Formula & Space group & Functional & Remark & Formation energy [eV/atom] \\
\hline
Ta5NbRu6 & C2/m & PET-OMAD-S (machine-learned potential) & - & -0.29 \\
CdSnO2 & P4/nmm & LDA & - & -1.09 \\
lithium thiogallate & Pmmm & PET-OMAD-S (machine-learned potential) & - & -0.63 \\
TiNbN2 & P-6m2 & r2SCAN & doubtful: it includes the strain energy of another functional's geometry & -1.51 \\
FePtSe2 & P-3m1 & PBE & - & -0.03 \\
ordered In0.4Ga0.6Sb & R3m & PBEsol & - & -0.08 \\
V2N3 & P-3m1 & r2SCAN & doubtful: it includes the strain energy of another functional's geometry & -0.91 \\
Zr4Al3C6 & P63/mmc & PBEsol & - & -0.66 \\
ScAuSTe & Pmm2 & LDA & doubtful: it includes the strain energy of another functional's geometry & -0.96 \\
BiInGa2O6 & P-3m1 & LAK & doubtful: it includes the strain energy of another functional's geometry & -1.85 \\
ordered Ga0.8Al0.2Sb0.2As0.8 & R3m & PBE & - & -0.33 \\
Na2Mn3Ge5O14 & P-1 & PBE+U & - & -2.08 \\
K4AsI & I4/mmm & PBE & - & -0.62 \\
Ca2TiSnO6 & Fm-3m & r2SCAN & doubtful: it includes the strain energy of another functional's geometry & -2.89 \\
bismuth vanadate & Cmmm & PBE & - & -1.65 \\
WReSe2Te2 & P3m1 & rev-vdW-DF2 & - & -0.08 \\
TaNbSe5 & I4mm & LDA & doubtful: it includes the strain energy of another functional's geometry & -0.17 \\
TiMn2Pd3 & P31m & PBE & - & -0.31 \\
Y7AlN8 & Cm & r2SCAN & - & -1.74 \\
Ti4WCN4 & Imm2 & SevenNet-0 (machine-learned potential) & - & -1.30 \\
TiSnSi8C10 & R3m & PBEsol & - & -0.06 \\
Zr2Ti2CN3 & R3m & PET-OMAD-S (machine-learned potential) & - & -1.69 \\
Co2NCl & P-4m2 & r2SCAN & doubtful: it includes the strain energy of another functional's geometry & 0.10 \\
Mg3Zn5S8 & Pm & LAK & doubtful: it includes the strain energy of another functional's geometry & -1.33 \\